Calculated properties

[r2SCAN ΔSCF on r2SCAN+rVV10 geometries] clean TiN(100), P atom (in Cl2P; bonded to 2 Cl, and to Ti of the surface) of reacted PCl3 (split into Cl2P (on Ti) and Cl (on Ti)), θ = 0.86 nm⁻² (remark: not checked against measurements; other products may be lower): XPS chemical shift of P 2p3/2 vs. P bonded to 3 Cl in PCl₃(g) (adsorbate-free surface work function added) = -6.92 eV, initial-state P 2p3/2 binding energy shift (vs. P bound to 3 Cl in gaseous PCl₃, work function of the adsorbate-free surface added) = -3.36 eV, final-state (FS) term of the P 2p3/2 CLS (ref. P bound to 3 Cl in PCl₃ gas, adsorbate-free surface WF added) = -3.56 eV
[PBEsol ΔSCF on r2SCAN+rVV10 geometries] Mo(110)-(2×1) with 0.5 ML of O in threefold hollow sites, P atom (in C4H10O3P; bonded to 3 O and C) of reacted BuPO3H2 (split into C4H10O3P (on Mo) and H (on O)), θ = 0.55 nm⁻² (remark: not checked against measurements; other products may be lower): core-level P 2p3/2 binding-energy shift (relative to P bonded to 3 O and C in gaseous BuPO3H2, after adding the adsorbate-free surface's work function) = -0.56 eV